DFT results

## rupture of the Si–O linkage of SiF3-OSiH3 (a molecular model of SiO2) on attack by HF together with CH3COOH in water, reactants plus 3 explicit H2O, preformed etchant complex conc. 1 M, associative mechanism
ωB97M-V/C-PCM//B3LYP-D4 results
remark: this method missed its lab check
Gibbs energy of the reactant complex relative to the separated reactants (25 °C): 30.8 kJ/mol
Gibbs energy of the first transition state relative to the separated reactants (Si-F forms and H transfer, 25 °C): 38.7 kJ/mol
Gibbs energy of the first intermediate relative to the separated reactants (adduct, 25 °C): 18.3 kJ/mol
Gibbs energy of the second transition state relative to the separated reactants (Si-O forms and 2 H transfers, 25 °C): 28.0 kJ/mol
Gibbs energy of the second intermediate relative to the separated reactants (adduct, 25 °C): 2.9 kJ/mol
Gibbs energy of the third transition state relative to the separated reactants (Si-O breaks, 25 °C): 31.7 kJ/mol

## hydroxylated monoclinic ZrO2(-111), with 4.5 bridging OH per nm², band of the O-H stretch of OH bonded to two Zr (5 modes per cell) at the reacting site before the step O-H* + HfCl4 → O-HfCl3* + HCl, 1.3 nm² cell
r2SCAN+rVV10 results
mean length of the stretching bonds: 0.964 Å
Cartesian force constant between the bond's two atoms (along the bond): 48.3 eV/Å²

## rock-salt ZrN (Fm-3m), H migration by the interstitial mechanism, path: the lowest for long-range travel
RPBE results
remark: not checked against measurements
lowest principal value of the saddle's elastic dipole less the ground state's orientation average (positive if it expands the crystal): -2.6 eV
middle principal value of the saddle's elastic dipole less the ground state's orientation average (positive if it expands the crystal): 4.3 eV
highest principal value of the saddle's elastic dipole less the ground state's orientation average (positive if it expands the crystal): 8.1 eV

## the aqueous cleavage of the Si-O bond of Si(OSiH3)3-OSiH3 (a cluster model of SiO2) by HF, 3 further explicit waters, etchant at 1 mol/L, associative path
r2SCAN-D4/SMD//B3LYP-D4 results
remark: this method missed its lab check; in ωB97M-V/SMD it lies below a neighboring minimum, so is no barrier from that side
Gibbs energy of the second transition state relative to the separated reactants (H transfer, 25 °C): 45.9 kJ/mol
Gibbs energy of the third transition state relative to the separated reactants (Si-O breaks, 25 °C): 53.5 kJ/mol

## bare Si(100), with buckled dimers (p(2×2)), surface Si atom (bonded to 3 Si, and to Br and Ti of the adsorbate; 0.6 Å below the adsorbate-free surface's top heavy atom; one of 2 alike) beside reacted TiBr4 (split into Br3Ti (on Si) and Br (on Si)), coverage 0.85 per nm²
r2SCAN on r2SCAN+rVV10 geometries results
remark: other products may be lower
Bader charge of Si (ground state): 0.09 e
Bader charge of Si (with the core hole, counting its charge): -0.85 e
range of the initial-state Si 2p3/2 shifts over the like atoms (highest less lowest): 0.12 eV

## SnS2 monolayer supported on a polar α-In2Se3-like Ga2S3 monolayer, 1×1-on-1×1 interface, polar layer strained to the common lattice, its dipole oriented away from the SnS2 adjoining its hexacoordinate side
optB86b-vdW results
remark: not checked against measurements
valence band maximum relative to the vacuum above: -6.900 eV
conduction band minimum relative to the vacuum above: -5.458 eV

## gaseous MoOCl3, 10 Pa in 100 Pa of N2
CCSD(T)//PBE0-D3(BJ) results
remark: not checked against measurements; a ground state's spin is unsure
log10 of the equilibrium fraction of formula units that are monomers (100 °C): -1.1
log10 of the equilibrium fraction of formula units that are monomers (200 °C): 0.0
log10 of the equilibrium fraction of formula units that are monomers (300 °C): 0.0
log10 of the equilibrium fraction of formula units that are monomers (400 °C): 0.0

## TaN(001)/a-Al2O3/TaN(001) stack with 4.8 extra O atoms per nm², O atom (bonded to 1 Al at 1.73 Å and 1 Ta at 1.85 Å with an angle of 129°; 1.9 Å into the amorphous Al2O3 from the electrode's outer plane) in a stack
LAK ΔSCF on r2SCAN geometries results
remark: atoms' shifts narrowly missed their lab check; one small model of the interface; the stack has a lower, rebuilt form; the shift's zero is unsure by a few tenths of an eV
core-level O 1s binding-energy shift (relative to the mean line 3 to 5.5 Å from the metal in the amorphous Al2O3): -1.54 eV

## an isolated pair of neutral Be and As atoms, lowest electronic state found, positive if the As end is positive
scalar-relativistic r2SCAN results
dipole moment (1.4 Å apart): -2.74 D
dipole moment (1.5 Å apart): -3.04 D
dipole moment (1.6 Å apart): -3.23 D
dipole moment (1.8 Å apart): -3.43 D
dipole moment (2 Å apart): 0.18 D

## gas-phase dissociative ionization e⁻ + Zr(NH2)(NMe2)2 → Zr(NH2)(NMe2)⁺ + NMe2 + 2 e⁻
B2GP-PLYP-D3(BJ)//ωB97X-D3(BJ) results
remark: not checked against measurements
thermochemical threshold energy at 0 K: 9.68 eV

## a-HfO2 with an OH site density of 6.7 sites/nm², reaction O-H* + Hf(MeCp)2Me(OMe) → O-Hf(MeCp)2(OMe)* + CH4 (Hf(MeCp)2Me(OMe) = methoxo(methyl)bis(methylcyclopentadienyl)hafnium) at a full inhibitor layer of (dimethylamino)trimethylsilane (bound by SiMe3(NMe2) + H* → SiC3H9* + C2H7N; 2.5 per nm²), lateral cell area 1.19 nm², under 10 Pa of gas
transition-state theory on ωB97M-V//r2SCAN+rVV10 results
remark: not checked against measurements; a spectator ligand has slipped on or left its metal; one patch of a glass that a learned potential made; with estimated vibrations
log10 of the rate constant of the reaction from the adsorbed state in s⁻¹ (250 °C): -17.5

## gas-phase dissociative electron attachment e⁻ + GeEt → Ge + C2H5⁻
CCSD(T)//ωB97X-D3(BJ) results
remark: not checked against measurements; an atom's spin-orbit lowering may be too small
thermochemical threshold energy at 0 K: 2.64 eV